DFT results

[HSE06] β-Ga2O3 (C2/m), In on Ga's site next to a vacancy of Ga, charge -2, spin 1/2, on the Ga site with 4 O at a mean 1.84 Å and the Ga site with 6 O at a mean 2.00 Å, about Cs symmetry, nucleus: Ga with 6 O at 1.87 to 2.19 Å, part of the defect, 6.53 Å from the atom with the most spin (remark: the isotropic part lacks core polarization): ⁶⁹Ga A-tensor eigenvalue of least magnitude = -0.45 MHz, intermediate-magnitude principal value of the ⁶⁹Ga hyperfine tensor = -0.65 MHz, gallium-69 hyperfine parameter along the principal axis of strongest coupling = -0.70 MHz